First-principles data

An In atom (with a share of the trapped electrons; neighbours O at 2.13, 2.14, 2.22 and 2.25 Å; H at 2.33 Å; nearest metal Ga at 2.62 Å; 1.63 Å from the defect) at an O vacancy holding one H (charge -1; as H on metal; the missing O was bonded to 2 In and 1 Ga; nearest metals In at 1.6 Å, Ga at 1.8 Å, In at 2.5 Å, Ga at 3.1 Å and Ga at 3.3 Å) in amorphous indium gallium oxide with an atomic In:Ga ratio of 1:2 was studied in DFT-r2SCAN (remark: such values missed their lab check, which had only other elements; a learned potential made the glass; metals trap two of the electrons, and in HSE06 such forms are almost never as stable as charge +1), where its ¹¹⁵In NMR quadrupolar coupling parameter C_Q equals -215 MHz and its quadrupolar asymmetry parameter ηQ equals 0.38.
Within harmonic transition-state theory on optB88-vdW//rev-vdW-DF2, the reaction Ir(acac)(CO)2* + O* → Ir(acac)(CO)* + CO2* on Ir(100) (acac: acetylacetonate) (remark: the same calculation in rev-vdW-DF2 missed its lab check on barriers; only an estimate, as no saddle converged) is found to have a log10 of the forward reaction rate per site in s⁻¹ at unit coverages and 200 °C of -0.3, a log10 of the forward reaction rate per site in s⁻¹ at unit coverages and 300 °C of 1.9, a log10 of the forward reaction rate per site in s⁻¹ at unit coverages and 400 °C of 3.4 and a 300 °C reverse rate constant per site at unit coverages, log10(k/s⁻¹) of 5.6.
Within r2SCAN + harmonic transition-state theory, N migration by the interstitial mechanism in Ni2Al3 (P-3m1) (in the slowest direction, along [001]) (remark: not checked against measurements; the lowest interstitial has a host atom off its site, which may take a high barrier to reach; in the undisturbed crystal it would dissolve less, bind to vacancies more strongly and perhaps move faster; the barrier within one plane is at rougher settings; one hop wasn't confirmed by a DFT saddle, so a barrier may be higher; reaching this path from the most stable site may cost more) is found to have a log10 of the diffusion coefficient in m²/s at 100 °C of -34.0, a log10 of the diffusion coefficient in m²/s at 400 °C of -21.7, a log10 of the diffusion coefficient in m²/s at 800 °C of -16.0, a diffusion activation energy Q (from the slope of the Arrhenius plot at 400 °C) of 2.03 eV and a log10 of the diffusion pre-exponential factor D0 (m²/s) at 400 °C of -6.5.
Within LAK on r2SCAN geometries, an O atom (bonded to 2 Ga and 1 Zn; 3.31 Å from the defect) at two interstitial H from a split H2 (charge 0; as one H on metal and a hydroxyl; the metals nearest to either H are Zn at 1.7 Å, Zn at 1.7 Å, Zn at 2.3 Å, Ga at 2.4 Å and Ga at 2.6 Å) in reduced-density amorphous InGaZnO4 (ρ = 5.53 g cm⁻³) (remark: such values missed their lab check; a learned potential made the glass) is found to have a ¹⁷O C_Q of 5.24 MHz.
layered hexagonal (held flat) ZnO with Na on 4.17% of the cation sites and B on 4.17% of the cation sites (stress-free, one quasi-random Zn44Na2B2O48 cell) was studied in r2SCAN+rVV10, where its volume per cation equals 22.34 Å3 and its lattice constant ratio (c/a) equals 1.340.
The Se_F defect in alpha-AlF3 (under the most favourable growth conditions for the dopant, Δμ_Se = 0 eV and Δμ_F = -4.33 eV relative to the elemental phases) was studied in r2SCAN with HSE06 band edges (remark: not checked against measurements), where its defect formation energy at the valence band maximum (q = +1) equals -0.77 eV, its defect formation energy at the valence band maximum (q = 0) equals 3.54 eV, its defect formation energy at the valence band maximum (q = -1) equals 10.33 eV and its formation energy with the Fermi level at midgap equals 3.54 eV.
Within r2SCAN+rVV10, the etch step (*O)SiF3 + HF(g) → *OH + SiF4(g) (HF breaking the last Si-O back bond; once the site has reacted with 2 HF) on amorphous SiO2 with 4.1 × 10¹⁴ F atoms/cm² (surface Si with pre-reaction bonds to F of 1.56, 1.57 and 1.57 Å and to O of 1.60 Å, of which the 1.60 Å one breaks, lateral cell area 1.45 nm²) (remark: not checked against measurements; one patch of a glass that a learned potential made; one site of one small amorphous model; the surface is metastable, as it has a lower form) is found to have an adsorption energy E_ads before reaction (negative = exothermic) of -0.42 eV, a ΔE_rxn with reactants and products at infinite separation of -0.04 eV, a reaction energy from separated reactants to adsorbed products of -0.42 eV and an E_des of the gaseous product of 0.38 eV.
A Ga atom (bonded to 4 O; 2.53 Å from the defect) at interstitial H (charge -1; as a hydroxyl; nearest metals Ga at 2.2 Å, Ga at 2.5 Å, Zn at 2.6 Å, Zn at 2.6 Å and Zn at 2.9 Å) in amorphous gallium zinc oxide with an atomic Ga:Zn ratio of 1:5 was studied in LAK on r2SCAN geometries (remark: such values missed their lab check; a learned potential made the glass; it may ionize in a larger cell; metals trap two of the electrons, and in HSE06 such forms are almost never as stable as charge +1), where its ⁷¹Ga quadrupole coupling constant (C_Q) equals -18.4 MHz.
the gas-phase reaction Rh(Me-amd)(CO)2 + O → Rh(CH3NC(CH3)NCH2)(CO)2 + OH (Me-amd: N,N'-dimethylacetamidinate) was studied in r2SCAN-D4//ωB97X-D3(BJ) (remark: the same calculation in ωB97M-V missed its lab check on activation energies; the saddle lies below the separated products), where its enthalpy of activation at 298 K (triplet pathway, from separated reactants) equals -104.6 kJ/mol.
The reaction GaCl3(g) → GaCl2* + Cl* (dissociative adsorption; GaCl2 goes to the Al atom and Cl to the N atom) at two bonded surface atoms (bare Al and bare N) on clean AlN(11-20) (1.07 nm² cell) was studied in HSE06-D3(BJ)//r2SCAN+rVV10 (remark: r2SCAN+rVV10 missed its lab check on barriers), where its forward barrier from the adsorbed state equals 3.20 eV and its ΔE‡ relative to separated reactants equals -0.57 eV.
An O atom (bonded to 3 In; 3.25 Å from the defect) at an O vacancy with one H 2.9 Å away (charge -1; as H on metal; the missing O was bonded to 2 Ga and 1 Zn; the metals nearest to the vacant site are In at 2.1 Å, In at 2.1 Å, Zn at 2.2 Å, Zn at 3.3 Å and Ga at 3.4 Å) in amorphous In-Ga-Zn oxide (In:Ga:Zn = 2:1:2) was studied in DFT-r2SCAN (remark: not checked against measurements; a learned potential made the glass; it may ionize in a larger cell; metals trap two of the electrons, and in HSE06 such forms are almost never as stable as charge +1; includes a lasting rearrangement of the glass; without the cell's charged background, about 0.2 eV higher per unit of positive charge; with the core hole its sign may differ), where its initial-state O 1s binding energy relative to the average for oxygen in the defect-free film equals -0.27 eV and its O 1s binding energy shift without final-state effects, relative to the same atom in the absence of the defect equals 0.23 eV.
The (N_O–Li_Ga) defect complex in β-Ga2O3 (C2/m, monoclinic) (charge +2, spin 1/2, on the Ga site with 4 O at a mean 1.84 Å and the O site with 3 Ga at a mean 1.87 Å, about C1 symmetry, nucleus: Ga with 4 O at 1.83 to 1.88 Å, 5.49 Å from the atom with the most spin) was studied in DFT-HSE06 (remark: the isotropic part lacks core polarization), where its isotropic hf interaction constant a of ⁶⁹Ga equals 5.77 MHz and its axial hyperfine coupling constant b of ⁶⁹Ga (with A∥ = a + 2b) equals 0.50 MHz.
A vanadium-for-Zr substitution in m-ZrO2 (charge +2, spin 1/2, about C1 symmetry, nucleus: Zr with 7 O at 2.01 to 2.32 Å, 2.15 Å from the atom with the most spin) was studied in DD-PBE0 on HSE06 geometries (remark: hardly checked against measurements for such a metal; a lower, rearranged state exists; the isotropic part lacks core polarization), where its b(⁹¹Zr) (axial hf coupling, A∥ = a + 2b) equals 0.47 MHz.
Within DFT (LDA), polar orthorhombic (Pca21) Hf0.5Zr0.5O2 with Sn on 6.25% of the cation sites ((111) film at -2% biaxial strain, one quasi-random Hf15Zr15Sn2O64 cell) (remark: not checked against measurements) is found to have a cell length a of 5.155 Å, a lattice constant b of 4.959 Å and a lattice constant c of 4.982 Å.
The recoil ejection of WH from the surface of initially bare W(110), then modified (added H: 14.2 per nm²) (kick along the outward normal to the group WH as a whole with ligands that it shared with its neighbours, which has 10 W-W, 2 W-H and 2 H-W bonds to the surface and whose W lies 1.10 Å below the highest atom, 0.85 nm² cell at 0 K) was studied in DFT-r2SCAN, where its average W-W bond length to the surface before the kick equals 2.89 Å, its mean d_W-H to the surface prior to the kick equals 2.04 Å, its mean d_H-W to the surface prior to the kick equals 2.04 Å, its d_W–H (intragroup, before kick) equals 1.90 Å, its sum of Bader charges over the group's atoms prior to recoil equals -0.06 e and its Bader charge on the kicked W atom before the kick equals 0.35 e.
Within DD-PBE0 on HSE06 geometries, the Pt_Mg defect in B1 MgO (charge -1, spin 1/2, about D4h symmetry, nucleus: Pt with 6 O at 2.24 to 2.45 Å, part of the defect and with the most spin) (remark: transition-metal guests' couplings missed their lab check; much of the isotropic part may be the PAW potential's error; the orbital term is left out, and may be large) is found to have an average of the three principal values of the ¹⁹⁵Pt hyperfine tensor of -2777 MHz.
Within PBEsol on HSE06 geometries, the (v_N–Si_B) defect complex in c-BN (charge state -1, total spin 1/2, approximate point group C1) is found to have a total spin-up minus spin-down population of the B atoms of 0.58 electrons, a total spin-up minus spin-down population of the N atoms of 0.23 electrons and a total spin-up minus spin-down population of the Si atoms of 0.19 electrons.
The reaction Si-O + H2 → Si-H + H-O of one molecule with one Si-O bond in vitreous Si4O5N2 (one representative site, d(Si–O) = 1.63 Å, ∠Si–O–Si = 152°, attacked Si bound to 2 O + 2 N, leaving O to 2 Si) was studied in rev-vdW-DF2 on r2SCAN+rVV10 geometries (remark: barely checked against measurements; a learned potential made the glass; probably about 0.2 eV too low, to judge by coupled cluster on molecules; the highest of 2 saddles), where its reaction barrier measured from the free molecule and the empty glass equals 2.70 eV and its transition-state energy above the molecule's lowest state beside the bond equals 2.86 eV.
The (O_N–Li_Ga) defect complex in wurtzite GaN (P63mc, hexagonal) (charge +1, spin 1, about C1 symmetry, nucleus: Li with 1 O at 1.91 Å and 3 N at 1.94 to 2.31 Å, part of the defect, 2.23 Å from the atom with the most spin) was studied in DFT-HSE06, where its smallest-magnitude principal value of the ⁷Li hyperfine tensor equals -0.01 MHz, its intermediate-magnitude principal value of the ⁷Li hyperfine tensor equals -1.31 MHz and its ⁷Li A-tensor eigenvalue with the largest absolute value equals -5.21 MHz.
Within DFT-r2SCAN, the Pt_Al defect in α-Al2O3 (most stable geometry for each charge state) (remark: not checked against measurements) is found to have a (-/0) thermodynamic transition level above the valence band edge of 4.02 eV, a pressure coefficient of the (0/-1) transition level relative to the valence band maximum of 21 meV/GPa and a linear pressure coefficient of E_CBM − ε(0/-1) of 29 meV/GPa.
Within DFT-HSE06, the (H_i–Si_Hf) defect complex in hafnon (HfSiO4) (most stable geometry for each charge state) (remark: not checked against measurements) is found to have a charge-state +2 relaxation volume, Fermi level pinned to the valence band edge of -3.7 Å3 and a relaxation volume at charge +2, Fermi level at the bottom of the conduction band of 4.2 Å3.
An O atom (bonded to C) of intact adsorbed CO2 on fluorinated monoclinic HfO2(001) surface with 7.6 bridging F atoms per nm² (coverage = 0.95/nm2) was studied in PBEsol ΔSCF on r2SCAN+rVV10 geometries (remark: its lab check passed, but had no case like this; one of several forms of this termination; the surface is metastable, as it has a lower form; less sure, as electrons probably drifted into a level that the hole pulls down), where its O 1s core-level binding energy (CLBE, from the surface's pre-adsorption vacuum level, aligned to one measured peak) equals 540.89 eV and its O 1s binding energy shift relative to the substrate peak equals 4.38 eV.
Within DFT-HSE06, Al on Ge's site next to Al on Ge's site in rutile GeO2 (P42/mnm) (charge 0, spin 1, about Cs symmetry, nucleus: Ge with 6 O at 1.83 to 1.97 Å, 1.97 Å from the atom with the most spin) is found to have a ⁷³Ge NQCC (eQV_zz/h) of 20.6 MHz, an electric field gradient asymmetry parameter of 0.03, a net spin within the atom's Voronoi cell of -0.008 electrons, a s contribution to the site's PAW-sphere spin magnetisation of -0.003 electrons, a PAW-sphere p spin population of the atom of -0.007 electrons and an integrated d spin density inside the atomic PAW sphere of -0.002 electrons.
Within DFT-r2SCAN, an In atom (bonded to 6 O; to 5 O without the defect; 3.44 Å from the defect) at interstitial H (charge -1; as a hydroxyl; nearest metals In at 2.6 Å, Zn at 2.8 Å, In at 2.8 Å, In at 2.9 Å and In at 3.0 Å) in a-InGaZnO (In:Ga:Zn = 3:1:1) (remark: not checked against measurements; a learned potential made the glass; it may ionize in a larger cell; metals trap two of the electrons, and in HSE06 such forms are almost never as stable as charge +1; includes a lasting rearrangement of the glass; without the cell's charged background, about 0.2 eV higher per unit of positive charge; with the core hole its sign may differ) is found to have an initial-state In 1s binding energy relative to the average for indium in the defect-free film of -0.74 eV and an In 1s binding energy shift without final-state effects, relative to the same atom in the absence of the defect of -0.31 eV.
silicon–hydrogen bond cleavage by the OH⁻ ion in water for silicon modeled as a Si(SiH3)3-H cluster (extra explicit waters: 6, etchant: 1 M, mechanism: associative) was studied in ωB97M-V/C-PCM//B3LYP-D4 (remark: this method missed its lab check), where its activation free energy at 25 °C (largest rise from the reactants or any earlier minimum) equals 78.2 kJ/mol and its log10 of the reaction rate per bond in 1/s from the Eyring equation at 25 °C with 1 M etchant equals -0.9.
A Si atom (bonded to 1 O at 1.64 Å and 3 N at 1.75 to 1.80 Å; bonded to the added O; 1.0 Å into the amorphous Si3N4 from the interface at the N face (000-1) of GaN) at a Si dangling bond (backed by three N) with added OH (charge 0; 1.4 Å into the amorphous Si3N4 from the interface at the N face (000-1) of GaN) in a stack of GaN with Si3N4 films on its polar faces was studied in HSE06 ΔSCF (remark: atoms' shifts narrowly missed their lab check; one small model of the interface; the frozen core made Si's shifts 12% too large in test molecules), where its Si 2p core-level shift with respect to the mean binding energy in the interior of a-Si3N4 without the defect equals 0.26 eV.
the fourth transition state in the aqueous cleavage of the Si-N bond of Si(CH2SiH3)(OH)2-NHSiH3 (a cluster model of SiCN) by F⁻ with NH4⁺ (3 further explicit waters, etchant at 1 mol/L, its parts already together, associative path; at this point: Si-N breaks) was studied in B3LYP-D4/C-PCM, where its interatomic distance r(Si-N) for the bond to the departing group equals 2.371 Å and its abs(ν_imag) equals 123 1/cm.
Within RPBE on r2SCAN geometries, amorphous Pd80Si20 with one added La atom (relaxed from the largest voids, site-averaged) (remark: not checked against measurements; a learned potential made the glass) is found to have an E_sol (ref. bulk La) of -1.87 eV.
Within DFT-r2SCAN, cleavage along a (111) plane decorated with H interstitials in Rh (Fm-3m, cubic) (15.99 H atoms/nm² (1 per primitive in-plane cell), charge-neutral supercell, cleaved between atomic layers 2.19 Å apart) (remark: not checked against measurements) is found to have a change in work of separation per H solute atom vs. the undoped crystal, without surface relaxation of -0.59 eV, a maximum traction under rigid separation of 25.3 GPa and a peak traction change Δσ_max/σ_max,0 relative to the pure crystal of -26.4 %.
Within DFT-r2SCAN, Co-segregated Ir(111)/TiN(001) coincidence interface (1.02 nm² of interface per solute atom, surface cell ratio 16:11, relative rotation 4.3°, residual TiN strain 3.6% / 0.3%) (remark: this method missed its lab check; an idealized interface, with no sites tried inside the TiN) is found to have a Rice-Wang ΔW_sep per solute, solute retained on the cleaved Ir surface (< 0 embrittling) of -0.11 eV and a change in the Griffith work of interfacial separation due to the solute (solute on the Ir fracture surface) of -0.02 J/m^2.
Within DFT-HSE06, the (H_i–Y_La) defect complex in hexagonal La2O3 (P-3m1, trigonal) (charge 0, spin 1/2, about Cs symmetry, nucleus: O with 4 La at 2.36 to 2.43 Å and 1 H at 2.46 Å, 2.46 Å from the atom with the most spin, mean of 2 alike) (remark: this charge is never the stable one) is found to have a ¹⁷O isotropic hyperfine coupling constant of -12.6 MHz, an anisotropic ¹⁷O hyperfine coupling constant b (A∥ = a + 2b) of -10.4 MHz, a ¹⁷O CQ of -0.52 MHz, an electric field gradient asymmetry parameter of 0.74, a net spin within the atom's Voronoi cell of 0.058 electrons and a s contribution to the site's PAW-sphere spin magnetisation of 0.002 electrons.
Si3H8* on Co/Si-terminated CoSi(100) precovered with 8.5 Cl*/nm² (lateral cell area: 1.17 nm²) was studied in r2SCAN+rVV10//rev-vdW-DF2 (remark: the same calculation in rev-vdW-DF2 missed its lab check on clean surfaces; the surface itself rearranges; it may split as it lands; the slab's lower magnetic state isn't used), where its adsorption energy (negative values indicate binding) equals -0.40 eV.